{"formula": "lanthanum oxynitrate (LaO(NO3))", "sg": "R32", "case": "(10-14) slab", "xc": "HSE06, as a correction to r2SCAN", "E_vac − EC (HSE06) [eV]": 3.30}
{"formula": "cobalt arsenide (CoAs)", "sg": "Pnma", "case": "(011) slab, slab: large", "xc": "r2SCAN", "DFT-r2SCAN adsorption energy of atomic hydrogen [eV]": -0.18, "*CO adsorption energy ΔE from r2SCAN [eV]": -1.32, "difference in adsorption energy (H minus CO) at the r2SCAN level [eV]": 1.14}
{"formula": "Bi7Se11", "sg": "R-3m", "xc": "r2SCAN+rVV10", "shear modulus [GPa]": 13, "modulus of elasticity [GPa]": 36}
{"formula": "Mo7Ta16CuO48", "sg": "P1", "xc": "r2SCAN+U", "shear modulus [GPa]": 84, "modulus of elasticity [GPa]": 217}
{"formula": "BiCs3S4", "sg": "Pnma", "xc": "HSE06", "calculated direct gap Eg^dir [eV]": 2.31, "calculated band gap in the presence of spin-orbit coupling [eV]": 2.31}
{"formula": "Hf2Rb4B7N7F12", "sg": "P3", "xc": "r2SCAN", "formation energy per atom [eV/atom]": -2.65}
{"formula": "Ag2BeGeO4", "sg": "I-4", "xc": "HSE06", "calculated direct gap Eg^dir [eV]": 2.52, "calculated band gap in the presence of spin-orbit coupling [eV]": 2.17, "mass per unit volume [g cm⁻³]": 6.32, "signed distance to the hull of all other phases (positive above) [meV per atom]": 24}
{"formula": "Os4ZrHfSi2", "sg": "P4/mmm", "xc": "r2SCAN", "V/N [Å^3/atom]": 14.9}
{"formula": "(10-17) Pd6Eu2Si surface", "sg": "R-3m", "xc": "r2SCAN", "surface energy σ [J m-2]": 1.37}
{"formula": "Ca4Mg2Sb2S3", "sg": "P-3m1", "case": "(01-13) surface", "xc": "r2SCAN+rVV10", "surface energy σ [J m-2]": 0.50}
{"formula": "Al2CuPN4", "sg": "Pmn21", "xc": "a fit to the RPA's screening (on r2SCAN's bands)", "screening wavenumber [Å⁻¹]": 1.43}
{"formula": "Sn2GeO4", "sg": "P42/mbc", "xc": "r2SCAN", "shear modulus [GPa]": 17, "modulus of elasticity [GPa]": 47}